Computed values

[GFN1-xTB (tight binding)] ZrW2MoSe3S5 [Pm], +0.5% uniaxial strain along [100] (remark: doubtful: it relaxed to a cell whose proportions differ from the given one's by over 8%): computed Eg^dir = 0.076 eV
[revM11] rhombohedral Y3ScO6 [R3], uniaxial [0001] strain of +1.6%: computed Eg^dir = 11.78 eV
[HSE06] rhombohedral Rb2CaSe2O8 [R-3m], biaxial ε∥ = -2.25%, (0001) plane: computed Eg^dir = 6.072 eV, hole eff. mass (directional harmonic avg.) = 4.719 m_e, ΔE vs. the undeformed cell = 5.160 meV atom⁻¹, average in-plane normal stress (+ tensile, − compressive) = -2.162 GPa
[HSE06+D3] C18H4F4N4S4 [P-1], at 3 GPa: computed Eg^dir = 2.140 eV, hole eff. mass (directional harmonic avg.) = 1.372 m_e
[HSE06] ZnSnGePAs [P1]: computed Eg^dir = 0.683 eV
[evGW0@r²SCAN] triclinic KPH [P1], uniaxial [100] strain of +1.5%: computed Eg^dir = 4.150 eV
[HSE06] SrZn7O8 [P3m1]: computed Eg^dir = 2.643 eV
[GW (G0W0 from r²SCAN)] tetragonal Mg2SnTe4 [I-42m]: computed Eg^dir = 2.550 eV